DFT results

According to DFT (r2SCAN), V₆AuAs (space group Pm-3, cubic) has a spectral reflectance R(λ) at 450 nm of 58 %, a spectral reflectance R(λ) at 550 nm of 61 %, a spectral reflectance R(λ) at 633 nm of 60 % and a spectral reflectance R(λ) at 650 nm of 60 %.
At the DFT (r2SCAN) level, CuAgAu₆ (space group P4/mmm, tetragonal) shows a DOS at the Fermi level (SOC included) of 0.28 per eV per atom.
According to DFT (r2SCAN), Pd₄Pt₂Au (space group C2/m, monoclinic) has a formation enthalpy of -0.03 eV per atom.
At the DFT (r2SCAN) level, La₅AuAl₁₉ (space group I4mm, tetragonal) shows an imaginary part of the interband dielectric function at 3 eV of 19 and an imaginary part of the interband dielectric function at 5 eV of 7.1.
According to DFT (r2SCAN), Ag3Zn4Ga (space group P4/mmm) has an imaginary part of the interband dielectric function at 3 eV of 7.0 and an imaginary part of the interband dielectric function at 5 eV of 2.7.
According to hybrid DFT (HSE06), KNb₁₃O₃₃ (space group C2/m, monoclinic) has a computed Eg of 3.22 eV.
According to DFT (r2SCAN), Ca3Mg7Ga4 (space group C2/m) has a Fermi-level DOS projected onto Ca 3d orbitals (per eV per Ca atom) of 0.46, a Fermi-level DOS projected onto Ga 4s orbitals (per eV per Ga atom) of 0.020 and a Fermi-level DOS projected onto Ga 4p orbitals (per eV per Ga atom) of 0.74.
According to DFT (r2SCAN), PrIr2B2 (space group Fddd) has an average Bader volume per Pr atom of 19.1 Å3, an average Bader volume per Ir atom of 19.7 Å3 and an average Bader volume per B atom of 8.6 Å3.
At the r2SCAN+rVV10 level, C₁₁H₁₄N₂O₂ (space group C2/c, monoclinic) shows a conduction-band effective mass of 11.00 m₀.
According to r2SCAN+rVV10, NaNpSn₂Cl₈ (space group P-1, triclinic) has an effective DOS Nv (T = 300 K) of 4.4e+20 cm^-3, a valence-band separation Ev1 − Ev2 within the VBM spin channel of 0.08 eV and an absolute energy difference between the majority- and minority-spin VBMs of 1.32 eV.
According to r2SCAN+U, K₂NaCrO₄ (space group I-4, tetragonal) has a G of 10.3 GPa, a Young's modulus of 28.4 GPa, a lateral contraction ratio ν of 0.38, a density of 2.76 g/cm³, a bulk modulus −V(∂P/∂V) of 38.6 GPa and a universal elastic anisotropy (AU) of 15.
At the DFT (r2SCAN) level, CaMn₂As₂ (space group I4/mmm, tetragonal) shows a magnitude of CQ(Mn) of 20.9 MHz, a maximum manganese nuclear quadrupole resonance (NQR) frequency of 6.27 MHz, a principal EFG component Vzz at the As site of 0.173 ×10²¹ V/m², an As-site field-gradient asymmetry parameter of 0.00, a magnitude of CQ(As) of 1.30 MHz and a maximum arsenic nuclear quadrupole resonance (NQR) frequency of 0.649 MHz.
At the hybrid DFT (HSE06) level, francisite-type BiCu₃O₂(SeO₃)₂I shows a computed Eg of 2.44 eV.
According to r2SCAN+U, Na₂Co₃O₆ (space group C2/m, monoclinic) has a m*_DOS (electrons) of 25 m₀, an effective density of states for electrons at T = 300 K of 3.1e+21 cm^-3, an energy separation to the next conduction band of the same spin of 0.18 eV, a mh* of 9.5 m₀, a mdh* of 18 m₀ and an effective DOS Nv (T = 300 K) of 2e+21 cm^-3.
At the hybrid DFT (HSE06) level, TaIrSi (space group F-43m, cubic) shows a computed Eg of 1.46 eV.
At the DFT (r2SCAN) level, Mg₂Ni (space group I4/mmm, tetragonal) shows a per-atom electron population of the occupied Ni(3d) states of 9.1 and a centre of gravity of the occupied Ni 3d states with respect to the Fermi energy of -1.86 eV.
At the r2SCAN+rVV10 level, AgTe₂S (space group Cm, monoclinic) shows an atomic volume of 25.9 Å^3/atom.
According to r2SCAN+rVV10, CuC₁₀N₂H₆I₄Br₂ (space group P-1, triclinic) has a fully spin-polarised energy range at the top of the valence band of 0.21 eV and an energy separation between the spin-up and spin-down conduction band minima of 1.69 eV.
At the DFT (r2SCAN) level, CuAg₂Zn₃ (space group C2/m, monoclinic) shows an imaginary part of the interband dielectric function at 0.5 eV of 46, an imaginary part of the interband dielectric function at 0.75 eV of 20, an imaginary part of the interband dielectric function at 1 eV of 10, an imaginary part of the interband dielectric function at 1.25 eV of 9.7, an imaginary part of the interband dielectric function at 1.5 eV of 11 and an imaginary part of the interband dielectric function at 2 eV of 13.
At the DFT (r2SCAN) level, NiPdRhS4 (space group Imma) shows a ρλ product along the least favorable axis of 27.5 ×10⁻¹⁶ Ω m².
According to DFT (r2SCAN), Cu₂Cr₃HfSe₈ (space group R-3m, rhombohedral) has a Cu magnetic moment of -0.10 μB and a Cr magnetic moment of 2.91 μB.
At the DFT (r2SCAN) level, SrAg₅Sn₇ (space group Imm2, orthorhombic) shows a Drude plasma frequency of 4.03 eV, an RMS Fermi velocity of 6.42 ×10⁵ m/s, a ρ·λ of 21.0 ×10⁻¹⁶ Ω m², an ωp,min of 3.94 eV, a maximum plasma frequency of 4.18 eV and a product of bulk resistivity and mean free path (ρ0λ) along the optimal axis of 19.1 ×10⁻¹⁶ Ω m².
At the DFT (r2SCAN) level, LaYGaSi (space group Amm2, orthorhombic) shows a volume-normalized absorption cross section of a small nanosphere in water (400–700 nm) of 13 μm²/μm³ and a volume-normalized absorption cross section of a small nanosphere in water (700–1350 nm) of 5.5 μm²/μm³.
According to DFT (r2SCAN), K₂CdPH (space group P2₁/m, monoclinic) has a principal EFG component Vzz at the Cd site of 5.44 ×10²¹ V/m², a Cd-site field-gradient asymmetry parameter of 0.76, a principal EFG component Vzz at the P site of -2.90 ×10²¹ V/m², a P-site field-gradient asymmetry parameter of 0.71, a principal EFG component Vzz at the H site of 0.27 ×10²¹ V/m² and a H-site field-gradient asymmetry parameter of 0.11.
At the DFT (r2SCAN) level, SrHfZr2N4 (space group R3m) shows a ρλ product along the least favorable axis of 26.7 ×10⁻¹⁶ Ω m².
According to r2SCAN+rVV10, TlCrHfSe₄ (space group P2/m, monoclinic) has a formation enthalpy of -1.06 eV per atom.
At the DFT (r2SCAN) level, CaZn₂Si₂ (space group P4/nmm, tetragonal) shows an imaginary part of the interband dielectric function at 3 eV of 25 and an imaginary part of the interband dielectric function at 5 eV of 7.0.
At the DFT (r2SCAN) level, VMnIrZn (space group F-43m, cubic) shows a saturation magnetization of 0.48 T and a degree of spin polarisation at the Fermi energy of -25 %.
According to DFT (r2SCAN), RbTb2CuS4 (space group Cmcm) has a formation enthalpy of -1.93 eV per atom.
At the r2SCAN+rVV10 level, C₁₆H₁₂FeN₈ (space group C2/c, monoclinic) shows an effective electron mass at 2° to the a direction of 1.9 m₀ and a me* (2° from c*) of 26 m₀.
According to DFT (r2SCAN), YAgGe (space group P-62m) has a C11 of 157 GPa, a C12 of 49.8 GPa, a C13 of 60.6 GPa, a C33 of 161 GPa and a C44 of 65.3 GPa.
At the DFT (r2SCAN) level, the 197Au nuclear gamma resonance (NGR) spectrum of Ba₂Sr₆Au (space group Fm-3m, cubic) shows a ΔEQ(Au) of 0.00 mm/s.